Simulation summary

We ran DFT-r2SCAN on TiRb4O4 in I-4 and found that its net magnetic moment μ is 0.0 μB/atom.
We ran DFT-PBE on TiNb2B2 in P4/mbm and found that its net magnetic moment μ is 0.0 μB/atom.
When AgSrLi7 in P4/mmm is calculated with DFT-r2SCAN, the net magnetic moment μ is 0.0 μB/atom.
When LiF in P42/mnm is calculated with DFT-r2SCAN, the net magnetic moment μ is 0.0 μB/atom.
We ran r²SCAN+rVV10 on ferroelectric LiNbO3 in R3c and found that its net magnetic moment μ is 0.0 μB/atom.
When HgXe3 in P63/mmc is calculated with r²SCAN+rVV10, the net magnetic moment μ is 0.0 μB/atom.
When Be3Co2Sc in P6/mmm is calculated with DFT-r2SCAN, the net magnetic moment μ is 0.0 μB/atom.
We ran DFT-r2SCAN on CaN6 in Ccce and found that its net magnetic moment μ is 0.0 μB/atom.
We ran DFT-r2SCAN on NiGa in P6/mmm and found that its net magnetic moment μ is 0.0 μB/atom.
We ran DFT-r2SCAN on CoHo2Ge6 in Amm2 (remark: 4f moments left out) and found that its net magnetic moment μ is 0.0 μB/atom.
When Ti2NCl2 MXene is calculated with r²SCAN+rVV10, the net magnetic moment μ is 0.0 μB/atom.
When Cr2B3 in Cmcm is calculated with DFT-r2SCAN, the net magnetic moment μ is 0.0 μB/atom.
When Cs2Al2O5 in C2/m is calculated with r²SCAN+rVV10, the net magnetic moment μ is 0.0 μB/atom.
We ran DFT-r2SCAN on Au5Ca in F-43m and found that its net magnetic moment μ is 0.0 μB/atom.
We ran DFT-r2SCAN on CsScS3 in P21/c and found that its net magnetic moment μ is 0.0 μB/atom.
When CuI-IV is calculated with r²SCAN+D4, the net magnetic moment μ is 0.0 μB/atom.